crystal, symmetry, system, method, remark, result
TiAl (titanium monoaluminide), P4/mmm, "decohesion between adjacent (110) planes, CuAu-type (L1_0), complementary Al and Ti terminations, layers 1.41 Å apart before cleavage", r²SCAN+rVV10 on r²SCAN geometries, not checked against measurements; r2SCAN probably overstates the clean faces' magnetism, "ideal work of separation to form two surfaces relaxed with (1×1) periodicity 4.50 J/m²; unrelaxed cleavage energy (total for both faces) 4.59 J/m²; peak cohesive stress in unrelaxed cleavage, approximated by the stress at r2SCAN's peak-stress opening 24.4 GPa"
ZrN (zirconium(III) nitride), Fm-3m, "decohesion between adjacent (210) planes, both surfaces Zr–N terminated, initial interplanar distance 1.03 Å at the cleavage plane", r²SCAN+rVV10 on r²SCAN geometries, not checked against measurements; r2SCAN probably overstates the clean faces' magnetism, "ideal work of separation to form two surfaces relaxed with (1×1) periodicity 5.13 J/m²; unrelaxed cleavage energy (total for both faces) 5.76 J/m²; peak cohesive stress in unrelaxed cleavage, approximated by the stress at r2SCAN's peak-stress opening 37.9 GPa"
Cu (copper), Fm-3m, "cleavage along a (111) plane doped with Sn at Cu sites, tin sheet concentration 6.03/nm², equivalent to 1 in every 3 primitive planar cells, neutral supercell, split at an interlayer distance of 2.06 Å", r²SCAN+rVV10 on r²SCAN geometries, not checked against measurements, Griffith work of fracture after relaxation (both fracture surfaces together) 2.27 J/m²
PdSi (palladium monosilicide), Pnma, "decohesion between adjacent (001) planes, MnP structure, setting with c > a > b, interlayer spacing 0.89 Å at the cut, Si termination on both surfaces", r²SCAN+rVV10 on r²SCAN geometries, not checked against measurements, "ideal work of separation to form two surfaces relaxed with (1×1) periodicity 3.94 J/m²; unrelaxed cleavage energy (total for both faces) 4.16 J/m²; peak cohesive stress in unrelaxed cleavage, approximated by the stress at r2SCAN's peak-stress opening 25.4 GPa"
Co (cobalt metal), P6_3/mmc, "cleavage along a (0001) plane doped with Ca at Co sites, calcium sheet concentration 4.78/nm², equivalent to 1 in every 4 primitive planar cells, neutral supercell, split at an interlayer distance of 1.98 Å", GGA-PBEsol, not checked against measurements, Griffith work of fracture after relaxation (both fracture surfaces together) 2.04 J/m²
Bi, R-3m, "cleavage on the (11-20) plane, A7 structure, with a stepped cut in a cell of 7.85 × 8.69 Å at 108°", RPBE on rescaled r²SCAN geometries, not checked against measurements; may depend on the slab's thickness, ideal work of separation to form two relaxed surfaces in the most favorable configuration found with r2SCAN 0.504 J/m²
ZrO2 (zirconium(IV) oxide), P4_2/nmc, "decohesion between adjacent (001) planes, tetragonal phase, oxygen-terminated faces on both sides of a cut between planes 0.56 Å apart", HSE06 on r²SCAN geometries, not checked against measurements, ideal work of separation to form two surfaces relaxed with (1×1) periodicity 2.55 J/m²
ZrSi2 (zirconium disilicide), Cmcm, "decohesion between adjacent (010) planes, C49, axes labelled so that c < a < b, stepped cut plane in a 3.67 × 7.37 Å surface cell", PBEsol on rescaled r²SCAN geometries, not checked against measurements, ideal work of separation to form two relaxed surfaces in the most favorable configuration found with r2SCAN 3.56 J/m²
Ru (elemental ruthenium), P6_3/mmc, "cleavage along a (0001) plane doped with Co at Ru sites, cobalt sheet concentration 3.95/nm², equivalent to 1 in every 4 primitive planar cells, neutral supercell, split at an interlayer distance of 2.13 Å", r²SCAN+rVV10 on r²SCAN geometries, not checked against measurements, Griffith work of fracture after relaxation (both fracture surfaces together) 6.24 J/m²
BAs, F-43m, "cleavage on the (111) plane, cut between atomic planes 2.07 Å apart, with B outermost on one side and As on the other, reconstructed in a cell of 3.38 × 5.86 Å", PBEsol on rescaled r²SCAN geometries, not checked against measurements; may depend on the slab's thickness, ideal work of separation to form two relaxed surfaces in the most favorable configuration found with r2SCAN 3.42 J/m²